First-principles data

Compound & Symmetry & Case & Method & Result \\
\hline
Pt2Ag & P-3m1 & - & PBEsol & resistivity times mean free path, ρλ (in the basal plane) 5.284 10⁻¹⁶ Ω m²; resistivity times mean free path, ρλ (along c) 8.952 10⁻¹⁶ Ω m² \\
V2CGa & R-3m & - & r²SCAN & resistivity times mean free path, ρλ (in the basal plane) 11.73 10⁻¹⁶ Ω m²; resistivity times mean free path, ρλ (along c) 11.51 10⁻¹⁶ Ω m² \\
MgZr & #129 & - & PBEsol & resistivity times mean free path, ρλ (in the basal plane) 12.39 10⁻¹⁶ Ω m²; resistivity times mean free path, ρλ (along c) 21.45 10⁻¹⁶ Ω m² \\
Zn$_{2}$C & #164 & - & PBEsol & resistivity times mean free path, ρλ (in the basal plane) 8.971 10⁻¹⁶ Ω m²; resistivity times mean free path, ρλ (along c) 11.01 10⁻¹⁶ Ω m² \\
AuCu & #166 & - & AM05 & resistivity times mean free path, ρλ (in the basal plane) 7.538 10⁻¹⁶ Ω m²; resistivity times mean free path, ρλ (along c) 8.173 10⁻¹⁶ Ω m² \\
Zr$_{2}$TaRh & #123 & - & r²SCAN & resistivity times mean free path, ρλ (in the basal plane) 9.085 10⁻¹⁶ Ω m²; resistivity times mean free path, ρλ (along c) 20.73 10⁻¹⁶ Ω m² \\
Zr$_{2}$PdGa & #123 & - & PBEsol & resistivity times mean free path, ρλ (in the basal plane) 11.09 10⁻¹⁶ Ω m²; resistivity times mean free path, ρλ (along c) 19.95 10⁻¹⁶ Ω m²; Poisson's ratio (Hill average) 0.332; longitudinal speed of sound in a polycrystal 4.858 km/s; transverse speed of sound in a polycrystal 2.437 km/s; elastic Debye temperature 311.4 K \\
VMoC$_{2}$ & #160 & in the TiMoC$_{2}$ lattice & PBEsol & resistivity times mean free path, ρλ (in the basal plane) 12.91 10⁻¹⁶ Ω m²; resistivity times mean free path, ρλ (along c) 7.595 10⁻¹⁶ Ω m² \\
face-centered cubic Pt & - & under uniaxial strain of +2% in the [111] direction & SCAN+rVV10 & resistivity times mean free path, ρλ (in the basal plane) 3.372 10⁻¹⁶ Ω m²; resistivity times mean free path, ρλ (along c) 3.838 10⁻¹⁶ Ω m²; energy relative to the unstrained cell 1.972 meV/atom; uniaxial stress, positive in tension 2.593 GPa \\
Ni3AuSn2 & P6/mmm & on the lattice of Ni3InSn2 & r²SCAN & resistivity times mean free path, ρλ (in the basal plane) 22.07 10⁻¹⁶ Ω m²; resistivity times mean free path, ρλ (along c) 9.562 10⁻¹⁶ Ω m² \\
BaSr3Pd & I4mm & - & PBEsol & resistivity times mean free path, ρλ (in the basal plane) 57.84 10⁻¹⁶ Ω m²; resistivity times mean free path, ρλ (along c) 35.79 10⁻¹⁶ Ω m²; Poisson's ratio (Hill average) 0.229; longitudinal speed of sound in a polycrystal 2.804 km/s; transverse speed of sound in a polycrystal 1.663 km/s; elastic Debye temperature 154.3 K \\
ZrAg2 & I4/mmm & - & PBEsol & resistivity times mean free path, ρλ (in the basal plane) 24.22 10⁻¹⁶ Ω m²; resistivity times mean free path, ρλ (along c) 68.70 10⁻¹⁶ Ω m² \\
Nb$_{2}$AlC & #160 & - & r²SCAN & resistivity times mean free path, ρλ (in the basal plane) 9.774 10⁻¹⁶ Ω m²; resistivity times mean free path, ρλ (along c) 45.33 10⁻¹⁶ Ω m² \\
WIr$_{2}$Ga & #123 & in the TaIr$_{2}$Ga lattice & r²SCAN & resistivity times mean free path, ρλ (in the basal plane) 13.71 10⁻¹⁶ Ω m²; resistivity times mean free path, ρλ (along c) 14.50 10⁻¹⁶ Ω m² \\
Au & #225 & under uniaxial strain of +0.75% in the [111] direction & WC & resistivity times mean free path, ρλ (in the basal plane) 8.429 10⁻¹⁶ Ω m²; resistivity times mean free path, ρλ (along c) 8.533 10⁻¹⁶ Ω m² \\
HfAu & P4/mmm & - & N12 & resistivity times mean free path, ρλ (in the basal plane) 5.632 10⁻¹⁶ Ω m²; resistivity times mean free path, ρλ (along c) 8.769 10⁻¹⁶ Ω m² \\